C on O's site in monoclinic ZrO2 (P21/c) (on the O site with 3 Zr neighbours at a mean 2.09 Å, net spin 1 μB at charge +3 and 2 μB at charge +2) was studied in r2SCAN (remark: it has rearranged away from the named sites; one charge is never the lowest (negative U); the spin is unsure; such energies were too low in their lab check), where its vertical excitation energy from the defect level to the CBM, initial charge state +2 equals 3.78 eV.
Within r2SCAN, diffusion of the pair of substitutional Si and a vacancy on Ni sites along the Σ5 (210)[001] symmetric tilt grain boundary in CsCl-type NiAl (remark: not checked against measurements; the defect's lowest form includes an antisite, and might come apart) is found to have an E$_{segr}$ vs the same defect in bulk NiAl (<0 = bound) of -1.44 eV.
An In atom (bonded to 5 O and 1 H; to 5 O without the defect; 2.18 Å from the defect) at an O vacancy holding one H (charge -1; as H on metal; the missing O was bonded to 2 In and 1 Ga; nearest metals In at 1.8 Å, In at 1.8 Å, Ga at 2.1 Å, In at 3.1 Å and Ga at 3.2 Å) in amorphous indium gallium zinc oxide with an atomic ratio of In:Ga:Zn = 4:2:3 was studied in HSE06 on r2SCAN geometries (remark: such values missed their lab check, which had only other elements; a learned potential made the glass; it may ionize in a larger cell; metals trap two of the electrons, and in HSE06 such forms are almost never as stable as charge +1), where its ¹¹⁵In NQCC (C_Q) equals 172 MHz.
substitutional Cl–V_Ir pair diffusion along the Σ3 (112)[1$\bar{1}$0] symmetric tilt grain boundary in CsCl-type IrAl was studied in PBEsol (remark: not checked against measurements), where its E$_{segr}$ vs the same defect in bulk IrAl (<0 = bound) equals -1.50 eV.
Within r2SCAN, a Zn atom (bonded to 4 O; 2.93 Å from the defect) at an O vacancy holding one H (charge -1; as H on metal; the missing O was bonded to 1 In and 3 Zn; nearest metals Zn at 1.9 Å, Zn at 2.1 Å, Zn at 2.1 Å, In at 2.2 Å and Zn at 3.1 Å) in amorphous In-Zn-O with In:Zn = 1:3 (remark: such values missed their lab check; a learned potential made the glass; it may ionize in a larger cell; metals trap two of the electrons, and in HSE06 such forms are almost never as stable as charge +1) is found to have a ⁶⁷Zn quadrupole coupling C_Q (eQV_zz/h) of 16.3 MHz and an EFG tensor asymmetry of 0.32.
(001)-oriented polar orthorhombic Hf$_{0.5}$Zr$_{0.5}$O$_{2}$ (space group Pca2_1) between short-circuited (110)-oriented gold electrodes (8 cation layers, ordered cation arrangement, fcc gold pseudomorphic to the film, single ferroelectric domain, abrupt junctions, P relative to centrosymmetric cubic fluorite) was studied in LDA on r2SCAN+rVV10 geometries (remark: the same calculation in r2SCAN+rVV10 missed its lab check; the electrode is strained by up to 6.0%; an electrode reconstructed; includes any change in the interface's bonding), where its Δφ$_{Bn}$ on switching P from pointing toward the electrode to pointing away from it equals -0.06 eV.
Within r2SCAN on r2SCAN+rVV10 geometries, the reaction Y-O + NH3 → Y-NH2 + H-O of one molecule with one Y-O bond in a-Y$_{2}$O$_{3}$ (a 2.33-Å bond chosen so that the product is low in energy, with 7 O on the attacked Y and 4 Y on the leaving O at 103°, 132° and 139° to the bond) (remark: barely checked against measurements; a learned potential made the glass; other bonds change too; probably about 0.2 eV too low, to judge by coupled cluster on molecules; the search is unsure in glasses with a metal) is found to have a barrier height from the molecule's lowest-energy configuration adjacent to the bond of 0.29 eV.
A Ti dopant on a Zn site in zinc blende SZn (F$\bar{4}$3m, no. 216) (minimum-energy configuration at every charge state) was studied in HSE06 (remark: not checked against measurements), where its thermodynamic transition level ε(+1/0) relative to the valence band maximum at a hydrostatic volumetric strain of -1.5% equals 1.873 eV, its thermodynamic transition level ε(+1/0) relative to the valence band maximum at a hydrostatic volumetric strain of +1.5% equals 1.884 eV, its charge transition level ε(+1/0) relative to the VBM at -2% biaxial strain in the (001) plane, most favorable defect orientation equals 1.842 eV, its charge transition level ε(+1/0) relative to the VBM at +2% biaxial strain in the (001) plane, most favorable defect orientation equals 1.806 eV, its (+1/0) charge transition level above the VBM at -1% strain under uniaxial stress along [110], most favorable defect orientation equals 1.842 eV and its (+1/0) charge transition level above the VBM at +1% strain under uniaxial stress along [110], most favorable defect orientation equals 1.859 eV.
V_O + N near the interface of a-Hf$_{0.5}$Zr$_{0.5}$O$_{2}$ on a-SiO$_{2}$ (1.2 Å deep in a-Hf$_{0.5}$Zr$_{0.5}$O$_{2}$, measured from interface 1) was studied in HSE06 (remark: one site in one model; a metastable level; the defect moves or rebonds away from this site; includes a wider rearrangement of the stack; this method missed its lab check), where its ε(+1/0) − E$_{VBM}$, a-Hf$_{0.5}$Zr$_{0.5}$O$_{2}$ equals 1.89 eV.
Within r2SCAN-D4//ωB97X-D3(BJ), the gas-phase reaction of Pt(PF$_{3}$)$_{3}$ with CH$_{4}$ giving the oxidative-addition product PtH(CH$_{3}$)(PF$_{3}$)$_{3}$ (remark: the same calculation in ωB97M-V missed its lab check on activation energies) is found to have a singlet TS enthalpy relative to isolated reactants (T = 298 K) of 118.8 kJ mol⁻¹.
P on Sb's site in GaAlSb2 (P-4m2) (an ordered alloy, with the pure elements as reservoirs) was studied in rev-vdW-DF2 with HSE06 band edges (remark: not checked against measurements), where its midgap formation energy equals -0.57 eV and its favoured charge state with the Fermi energy at the middle of the band gap equals 0.00 e.
amorphous Cu$_{50}$Ta$_{50}$ with one Cu atom replaced by V (site-averaged) was studied in RPBE on r2SCAN geometries (remark: the same calculation in r2SCAN missed its lab check; a learned potential made the glass; only 1 site gave a value; sites were chosen for an easy hop of the host's atom), where its vacancy-assisted diffusion activation energy measured from the Cu self-diffusion value (difference of migration barriers, less the binding to the vacancy) equals 0.09 eV.
An O atom (bonded to 3 In and 1 Zn; 3.12 Å from the defect) (the lower in shift of 2 such) at an O vacancy holding one H (charge -1; as H on metal; the missing O was bonded to 2 In and 2 Zn; nearest metals Zn at 1.8 Å, Zn at 1.9 Å, In at 2.1 Å, In at 2.6 Å and Zn at 3.7 Å) in amorphous indium gallium zinc oxide with an atomic ratio of In:Ga:Zn = 3:1:1 was studied in r2SCAN (remark: not checked against measurements; a learned potential made the glass; it may ionize in a larger cell; metals trap two of the electrons, and in HSE06 such forms are almost never as stable as charge +1; without the cell's charged background, about 0.2 eV higher per unit of positive charge; with the core hole its sign may differ), where its initial-state O 1s core-level binding energy shift relative to the O average in the defect-free film equals -0.25 eV and its initial-state O 1s core-level shift (CLS) from the same atom's binding energy in the pristine structure equals -0.28 eV.
Within HSE06-D3(BJ)//r2SCAN+rVV10, the ligand transfer F* + Zn(C2H5)2 → C2H5* + ZnF(C2H5), which hands C2H5 to a top Al atom (originally bonded to 2 O and 2 F) on fluorine-passivated α-Al$_{2}$O$_{3}$(0001) with 10.2 fluorine atoms per nm² (in-plane supercell area: 1.37 nm2) (remark: not checked against measurements; the starting site has a lower form) is found to have a pre-reaction adsorption energy, negative for a bound state of -0.77 eV, an energy change of reaction, separated reactants to products after desorption of 0.35 eV, a reaction energy to the adsorbed products, referenced to the separated reactants, excluding desorption of -0.78 eV and an E$_{des}$(product) of 1.13 eV.
Within rev-vdW-DF2, the reaction CH3CH(CH3)OH* → CH3CH(CH2)OH* + H* on Ru(0001) precovered with 2.9 CH2CHCH2 per nm² (1.02 nm² cell) (remark: this method missed its lab check on clean surfaces' barriers; any barrier to entering the layer is left out) is found to have an E$_{TS}$ relative to the gas-phase reactant of 0.14 eV.
an extra Ti atom in porous organosilicate glass (SiCOH) with two methyl groups to three Si (Fermi level at mid-gap) was studied in r2SCAN+rVV10 on r2SCAN geometries (remark: not checked against measurements; the glass is a bond-switching model; a higher charge may be more stable), where its charge state with the lowest formation energy equals 1 e.